{"compound": "orthorhombic CsTlHg2S4", "space_group": "I222", "method": "HSE06 hybrid DFT", "calculated least direct gap [eV]": 2.71, "calculated band gap with spin-orbit coupling [eV]": 2.52, "density [g/cm³]": 5.49, "energy above competing phases [meV/atom]": -5}